Computed values

We ran HSE on monoclinic OsRuFe2P8 (C2/m) and found that its mean interatomic distance between ruthenium and its 6 nearest neighbouring atoms is 2.342 Å and its mean interatomic distance between osmium and its 6 nearest neighbouring atoms is 2.346 Å.